With G0W0 with spin-orbit coupling, we obtain for Ag2ZrTeO6 (R-3) a calculated band gap of 3.63 eV.